With DFT-r2SCAN, we obtain for Y2Zr3O9 (space group P1) a static permittivity of 20.1.
With DFT-r2SCAN, we obtain for FISr (space group No. 194) a static permittivity of 9.7.